With HSE06, we obtain for the Ca-Mg pair (Ca_Al–Mg_Al) in aluminum nitride (charge -1, spin 1/2, about Cs symmetry, nucleus: N with 2 Al at 1.86 Å, 1 Mg at 2.08 Å and 1 Ca at 2.19 Å, with the most spin) a ¹⁴N Fermi contact hyperfine constant of 21.3 MHz, a nitrogen-14 anisotropic hyperfine parameter (A∥ − a)/2 of 36.4 MHz, a ¹⁴N quadrupole coupling constant e²qQ/h of 5.60 MHz, an electric field gradient asymmetry parameter of 0.19, an atomic spin population (Voronoi partitioning) of 0.777 electrons and a s-orbital spin population in the atom's PAW sphere of 0.018 electrons.